compound & symmetry & case & functional & remark & equilibrium activation energy of diffusion by Ti vacancies, from its most stable site (Ti-rich) [eV] & equilibrium activation energy of diffusion by Ti vacancies, from its most stable site (Si-rich) [eV] \\
\hline
titanium disilicide (TiSi$_2$) & Cmcm, orthorhombic & dissolved Mo, chemical potentials bounded by the elemental phases or spontaneous vacancy formation, competing compounds not considered & optB86b-vdW on r2SCAN geometries & the same calculation in r2SCAN missed its lab check & 8.54 & 6.03 \\
Ti5Si3 & P63/mcm & dissolved Ca, rich limits set by the pure elements or spontaneous vacancies, ignoring other compounds & r2SCAN & this method missed its lab check; this route is in doubt & 5.65 & 4.35 \\